Simulation summary

Hg₆S₅I (P1, triclinic) (close pair) was studied in GGA-PBE, where its theoretical maximum bandgap in the neighbourhood of the Fermi energy equals 1.970 eV and its theoretical E_LUMO − E_HOMO equals 1.970 eV. Within PET-MAD-S 1.6 (machine-learned potential), PtAs (P6₃/mmc, hexagonal) is found to have an E_form of -0.3 eV atom⁻¹. PdNi₂(101̄0) (P3̄m1, trigonal) (9.1 Å film) was studied in GGA-PBE, where its surface energy γ equals 1.7 J/m2. Within LDA, ZrTiSi₄(010) (Amm2, orthorhombic) (7.2 Å film) is found to have a mean density of states in a window of roughly ±0.2 eV centred on EF of 0.709 states/eV per atom. Zr2CSn MAX phase (P63/mmc) was studied in r²SCAN, where its mean density of states in a window of roughly ±0.4 eV centred on EF equals 0.365 states/eV per atom. Pb₃Sn₃S₃Te₂Se (Cm, monoclinic) was studied in r2SCAN+rVV10, where its ΔE_mix vs. R3m PbSnSSe and R3m PbSnSTe equals 4.245 meV/atom. Pb at the Al position (site 5 of 6) in Al₆PAs₅ (P3m1, trigonal) (1 in 18) was studied in GGA-PBEsol (remark: doubtful), where its net spin magnetic moment per cell equals 0.248 μB and its maximum atom-resolved spin moment equals 0.030 μB. Within GGA-PBE, In₃GaSb₄ (Cm, monoclinic) (remark: without LO-TO splitting) is found to have a top zone-centre optical mode of 191 cm-1. TiMo(010) (Cmmm, orthorhombic) (13.8 Å film) was studied in GGA-PBEsol, where its mean density of states in a window of roughly ±0.2 eV centred on EF equals 1.127 states/eV per atom. Within SevenNet-0 (machine-learned potential), MgCd₄HgS₆ (Cm, monoclinic) is found to have an isotropic shear modulus μ (Hill approximation) of 15.07 GPa, a Young's modulus (Voigt–Reuss–Hill average) of 41.21 GPa, a Γ-point frequency of the computational cell's topmost phonon branch of 311.3 cm-1, an isotropic Poisson ratio (VRH) of 0.367, a polycrystalline longitudinal sound velocity of 3.935 km/s and a vt (polycrystal) of 1.803 km/s. Within GGA-PBEsol, a neutral Ni vacancy in NiAl7 (P-1) (32-atom cell) is found to have an average outward displacement of the defect's nearest neighbors of 0.039 Å and a largest displacement of a host atom of 0.154 Å. Within GGA-PBEsol, α-elemental tin(001) (6.5 Å film, hydrogen-capped) is found to have an ionization potential of 5.0 eV. Within LDA, Se at the As position (site 1 of 4) in Ga₃PAs₂ (P3m1, trigonal) (1 in 12) is found to have a cell parameter a of 3.946 Å, a lattice parameter c of 19.15 Å, an average bond length at the dopant site (4 nearest neighbors) of 2.514 Å and a lattice volume change on a per-atom basis of 1.359 %. Sn₂Ge₂C(010) (Cm, monoclinic) (5.9 Å film) was studied in GGA-PBE, where its nearest-neighbor distance averaged over all atoms equals 2.262 Å, its slab thickness between the outermost nuclei equals 5.052 Å and its shortest interatomic distance equals 1.398 Å. Within LDA, CoNi₃Si₂ (P2₁/m, monoclinic) (remark: doubtful: it includes the strain energy of another functional's geometry) is found to have an E_form of -0.6 eV atom⁻¹. When ZnS (phase not stated) is measured, the electron affinity is 3.82 eV (300 K). 2H-zinc(II) sulfide(112̄0) (7.7 Å film) was studied in LDA, where its electron affinity equals 4.0 eV. Within GGA-PBEsol, Br substituting for S (site 2 of 3) in a sheet of W2MoS3Se3 (1 in 9) is found to have a net spin magnetic moment per cell of 1 μB and a maximum atom-resolved spin moment of 0.320 μB. PtZnGa₂Al₂ (R3m, rhombohedral) was studied in SevenNet-l3i5 (machine-learned potential), where its isotropic shear modulus μ (Hill approximation) equals 15.68 GPa and its Young's modulus (Voigt–Reuss–Hill average) equals 44.35 GPa. Bi₂Sb₂SeTe₅ (P1, triclinic) was studied in HSE, where its theoretical maximum bandgap in the neighbourhood of the Fermi energy equals 0.663 eV and its theoretical E_LUMO − E_HOMO equals 0.663 eV. Within GGA-PBE, TaNbN₂ (P6̄m2, hexagonal) is found to have a C13 of 168.4 GPa, a C33 of 626.4 GPa and a C44 of 200.2 GPa. beta-silver(I) telluride(001) (P2₁/c, monoclinic) (11.4 Å film) was studied in optB88-vdW (remark: doubtful: it includes the strain energy of another functional's geometry), where its surface energy γ equals 0.6 J/m2. Within GGA-PBE, the (001) face of zirconium titanate (ZrTiO₄) (P2/c, monoclinic) (10.3 Å film) is found to have a nearest-neighbor distance averaged over all atoms of 1.939 Å, a slab thickness between the outermost nuclei of 8.778 Å and a shortest interatomic distance of 1.793 Å. A nanosheet of SnPtSSe₃ (Pm, monoclinic) (1 layer) was studied in GGA-PBEsol, where its harmonic average of the effective mass of holes over crystal directions equals 0.406 m_0. Within PBE+D3(BJ), the (110) surface of InN (F-43m) (14.3 Å film) is found to have an ionization potential of 5.2 eV. Hf₂RuNi (P4/mmm, tetragonal) was studied in PET-OMat-S (machine-learned potential), where its E_form equals -0.6 eV atom⁻¹. Within optB88-vdW, a neutral Si vacancy (site 1 of 2) in GeSi2N4 (P21/m) (28-atom cell, from the pure elements) (remark: doubtful: it includes the strain energy of another functional's geometry) is found to have an E_form of 11.0 eV. The (111) face of lithia (Li₂O) (Fm3̄m, cubic) (13.4 Å film) was studied in MACE-MPA-0 (machine-learned potential), where its surface energy γ equals 0.4 J/m2. CoNiSi₂(010) (Pmc2₁, orthorhombic) (17.2 Å film) was studied in GGA-PBEsol, where its nearest-neighbor distance averaged over all atoms equals 2.240 Å, its slab thickness between the outermost nuclei equals 16.25 Å and its shortest interatomic distance equals 2.189 Å. Mn₃Fe₂Pt₃Ni₄ (Pm, monoclinic) was studied in PET-OMat-S (machine-learned potential) (remark: not the ground state), where its isotropic shear modulus μ (Hill approximation) equals 109.1 GPa, its Young's modulus (Voigt–Reuss–Hill average) equals 258.1 GPa, its Γ-point frequency of the computational cell's topmost phonon branch equals 264.2 cm-1, its ΔE_mix vs. Pm Fe₅Pt₃Ni₄ and Pm Mn₅Pt₃Ni₄ equals 7.617 meV/atom, its isotropic Poisson ratio (VRH) equals 0.183 and its polycrystalline longitudinal sound velocity equals 4.718 km/s. When ZrO2 (monoclinic, P21/c) is measured, the mean surface energy is 1.9 J/m² (surface enthalpy, derived from calorimetric data). Within MACE-MPA-0+D3(BJ) (machine-learned potential), monoclinic zirconium oxide(010) (P2₁/c, monoclinic) (7.8 Å film) is found to have a surface energy γ of 2.6 J/m2. HfNbN₂(112̄0) (P6̄m2, hexagonal) (9.1 Å film) was studied in PET-OMAD-S (machine-learned potential), where its surface energy γ equals 2.5 J/m2. RuTi(110) (Pm3̄m, cubic) (6.4 Å film) was studied in LDA, where its mean density of states in a window of roughly ±0.2 eV centred on EF equals 0.730 states/eV per atom.